Simulation summary

GaP:Se (F-43m, N_Se = 7.7×10²⁰ cm⁻³, 3.12% of P sites), neutral dopants on a regular lattice, r2SCAN cell of the dopant-free crystal, SOC off by r2SCAN (remark: the same calculation in HSE06 missed its lab check) => optical effective mass (undoped host with as many electrons in rigid bands) 0.420 m_e, unscreened plasma energy (undoped host with as many electrons in rigid bands) 1.59 eV